Calculated properties

ordered Mg₀.₂Cd₀.₈Se₀.₄Te₀.₆ [Cm, no. 8]
functional: r2SCAN
atomic volume: 32.2 A^3/atom

Ti8TaWCo6 [I4/mmm]
functional: HSE06
atomic volume: 13.7 A^3/atom

NaLuO2 [R-3m]
functional: PBEsol
atomic volume: 13.0 A^3/atom

Sc₃ZnO [Pm3̄m, no. 221]
functional: r2SCAN
atomic volume: 16.4 A^3/atom